Computed values

1. γ-NH4I: r2SCAN+rVV10 averaged N self-IFC 994 N/m, averaged H self-IFC 248 N/m, averaged I self-IFC 33 N/m
2. Cd2SnSiAs4 in I-4: r2SCAN+rVV10 averaged Cd self-IFC 90 N/m, averaged Sn self-IFC 168 N/m, averaged Si self-IFC 200 N/m, averaged As self-IFC 158 N/m
3. CrAsS3 in Pnma: r2SCAN+rVV10 averaged Cr self-IFC 196 N/m, averaged As self-IFC 139 N/m, averaged S self-IFC 142 N/m
4. triclinic ordered Hf0.25Ti0.75O2 in P-1, No. 2: r²SCAN averaged Hf self-IFC 406 N/m, averaged Ti self-IFC 328 N/m, averaged O self-IFC 230 N/m
5. cubic Mg31 O32 Zn1 in Pm-3m, No. 221: r²SCAN averaged Mg self-IFC 193 N/m, averaged Zn self-IFC 154 N/m, averaged O self-IFC 200 N/m
6. Sc2Al in P63/mmc: r²SCAN averaged Sc self-IFC 89 N/m, averaged Al self-IFC 91 N/m
7. orthorhombic O6 S1 Sr3 in Cmc2_1, No. 36: r²SCAN averaged Sr self-IFC 139 N/m, averaged S self-IFC 1190 N/m, averaged O self-IFC 271 N/m
8. BaZn5 in Cmcm: r²SCAN averaged Ba self-IFC 63 N/m, averaged Zn self-IFC 73 N/m
9. tetragonal nickel tantalate in P4_2/mnm, No. 136: r2SCAN+U averaged Ni self-IFC 169 N/m, averaged Ta self-IFC 449 N/m, averaged O self-IFC 233 N/m
10. hexagonal S6 Sb2 V3 in P6_3/mcm, No. 193: r²SCAN averaged V self-IFC 267 N/m, averaged Sb self-IFC 52 N/m, averaged S self-IFC 172 N/m
11. cubic O8 Ti3 Zn2 in P4_332, No. 212: r²SCAN averaged Zn self-IFC 169 N/m, averaged Ti self-IFC 352 N/m, averaged O self-IFC 225 N/m
12. rhombohedral Ga1 In1 O6 Zn3 in R3m, No. 160: r²SCAN averaged Zn self-IFC 170 N/m, averaged In self-IFC 268 N/m, averaged Ga self-IFC 319 N/m, averaged O self-IFC 208 N/m
13. orthorhombic As1 Mn3 in Cmcm, No. 63: r²SCAN averaged Mn self-IFC 93 N/m, averaged As self-IFC 127 N/m
14. orthorhombic Cs2 Pd3 Te4 in Fmmm, No. 69: r2SCAN+rVV10 averaged Cs self-IFC 24 N/m, averaged Pd self-IFC 132 N/m, averaged Te self-IFC 111 N/m
15. Cu2InAlSe4 in I-42m: r²SCAN averaged Cu self-IFC 60 N/m, averaged In self-IFC 132 N/m, averaged Al self-IFC 160 N/m, averaged Se self-IFC 139 N/m
16. rhombohedral magnesium thiogallate in R-3m, No. 166: r2SCAN+rVV10 averaged Mg self-IFC 108 N/m, averaged Ga self-IFC 182 N/m, averaged S self-IFC 146 N/m
17. cubic Au3 Nd3 Sb4 in I-43d, No. 220: r2SCAN+rVV10 averaged Nd self-IFC 99 N/m, averaged Au self-IFC 104 N/m, averaged Sb self-IFC 109 N/m
18. orthorhombic Ba3 Cl1 Ga1 S4 in Pnma, No. 62: r2SCAN+rVV10 averaged Ba self-IFC 66 N/m, averaged Ga self-IFC 213 N/m, averaged S self-IFC 106 N/m, averaged Cl self-IFC 37 N/m
19. tetragonal Ni1 O1 S1 Sr1 in P4/nmm, No. 129: r²SCAN averaged Sr self-IFC 96 N/m, averaged Ni self-IFC 138 N/m, averaged O self-IFC 101 N/m, averaged S self-IFC 123 N/m
20. monoclinic C10H18N2O6Zn2 in P2_1/c, No. 14: r2SCAN+rVV10 averaged N self-IFC 656 N/m, averaged H self-IFC 229 N/m, averaged Zn self-IFC 201 N/m, averaged C self-IFC 829 N/m, averaged O self-IFC 403 N/m
21. orthorhombic Co1 Nb1 P1 in Pnma, No. 62: r²SCAN averaged Nb self-IFC 220 N/m, averaged Co self-IFC 182 N/m, averaged P self-IFC 237 N/m
22. orthorhombic Al2 B2 Ru3 in Cmmm, No. 65: r²SCAN averaged Ru self-IFC 223 N/m, averaged Al self-IFC 167 N/m, averaged B self-IFC 182 N/m
23. CaBi2Ta2O9 in Cmc21: r²SCAN averaged Ca self-IFC 126 N/m, averaged Bi self-IFC 189 N/m, averaged Ta self-IFC 510 N/m, averaged O self-IFC 198 N/m
24. monoclinic Ca1 Ni3 O14 P4 in P2_1/c, No. 14: r2SCAN+U averaged Ca self-IFC 79 N/m, averaged Ni self-IFC 186 N/m, averaged P self-IFC 1026 N/m, averaged O self-IFC 369 N/m
25. orthorhombic rubidium tetrafluoroberyllate in Pnma, No. 62: r²SCAN averaged Rb self-IFC 43 N/m, averaged Be self-IFC 308 N/m, averaged F self-IFC 118 N/m
26. rhombohedral Bi2 Ca3 Te6 in R-3m, No. 166: r2SCAN+rVV10 averaged Ca self-IFC 65 N/m, averaged Bi self-IFC 75 N/m, averaged Te self-IFC 71 N/m
27. tetragonal Bi2 Ca2 Cs1 Rb1 in P4mm, No. 99: r2SCAN+rVV10 averaged Cs self-IFC 21 N/m, averaged Rb self-IFC 15 N/m, averaged Ca self-IFC 64 N/m, averaged Bi self-IFC 59 N/m
28. pyroxene NaGe2VO6: r2SCAN+U averaged Na self-IFC 52 N/m, averaged Ge self-IFC 585 N/m, averaged V self-IFC 301 N/m, averaged O self-IFC 271 N/m
29. tetragonal Cu2 O2 S2 Sr2 Zn1 in I4/mmm, No. 139: r²SCAN averaged Sr self-IFC 106 N/m, averaged Cu self-IFC 32 N/m, averaged Zn self-IFC 170 N/m, averaged O self-IFC 142 N/m, averaged S self-IFC 95 N/m
30. LaIr2B2 in Fddd: r²SCAN averaged La self-IFC 95 N/m, averaged Ir self-IFC 279 N/m, averaged B self-IFC 180 N/m
31. tetragonal In2 Mg1 Ti1 in P4/mmm, No. 123: r²SCAN averaged Mg self-IFC 73 N/m, averaged Ti self-IFC 89 N/m, averaged In self-IFC 93 N/m
32. hexagonal lanthanum hydroxide in P6_3/m, No. 176: r²SCAN averaged La self-IFC 211 N/m, averaged O self-IFC 346 N/m, averaged H self-IFC 281 N/m